At the PBEsol on r2SCAN+rVV10 geometries level, a freestanding (110)-oriented rutile SnO₂ (P42/mnm) film 6 cation layers thick (bare 2×1 supercell of 43 Å² with 1 Ge substituting for Sn, dopants in cation layer 2 from the surface) (remark: not checked against measurements) shows a solution energy (taking up rutile GeO2 and giving off rutile SnO2) of 0.393 eV per Ge and a change on doping in the vacuum-level step (face near the dopants minus far face) of 0.07 eV.

According to PBEsol on r2SCAN+rVV10 geometries, a free-standing Hf₀.₅Zr₀.₅O₂ slab (parent phase: tetragonal P42/nmc, orientation: (101), cation layers: 6) (indexed on a 3.6 × 3.6 × 5.2 Å cell, Hf and Zr in alternate planes, with 2 H2O taken up on each face, doped with 1 Ge for Hf per 45 Å² cell, dopants in the outermost cation layer at the face with the higher vacuum level before doping) (remark: not checked against measurements) has a solution energy (taking up rutile GeO2 and giving off monoclinic HfO2) of -0.079 eV per Ge.